DFT results

rev-vdW-DF2 gives the Si-terminated MoSi2(10-11) slab (hexagonal bulk structure) with Mo(CO)3 adsorbed a shortest bond from adsorbate Mo to surface Si of 2.53 Å, a shortest bond from adsorbate Mo to surface Mo of 3.07 Å, a longest Mo-C bond length within the adsorbate of 2.02 Å and a longest C-O bond length within the adsorbate of 1.16 Å.